Computed values

Within r2SCAN, a C dangling bond (backed by three Si) with N in place of the C near the interface of Al2O3 on 4H-SiC(0001) (1.1 Å into the 4H-SiC from interface 2, the C face, (000-1), of 4H-SiC against Al2O3) (remark: one site in one model; not checked against measurements) is found to have a passivation reaction energy (negative if exothermic) exchanging atoms with N2 molecules and graphite (Fermi level at mid-gap of 4H-SiC) of -2.94 eV.
Within r2SCAN, a C dangling bond (backed by three Si) with N in place of the C near the interface of SiO2 on the polar faces of 4H-SiC (1.0 Å into the 4H-SiC from interface 2, the C face, (000-1), of 4H-SiC against SiO2) (remark: one site in one model; not checked against measurements) is found to have a passivation reaction energy (negative if exothermic) exchanging atoms with N2 molecules and graphite (Fermi level at mid-gap of 4H-SiC) of -3.26 eV.